Computed values

1. GaTiTe3Cl (#164): r2SCAN+D4 net spin moment 0.00 Bohr magnetons per atom
2. ScHf2NbC3N (#51), (0 0 1)-oriented surface: r2SCAN meta-GGA specific surface energy 1.47 J/m²
3. ScNiSi (#62), (1 0 1)-oriented surface: PET-MAD E_ads(N2, molecular) (MLIP energies and geometries) -0.71 eV
4. SnTa4Nb4O21 (#13): r2SCAN meta-GGA ΔH_f -2.89 eV/atom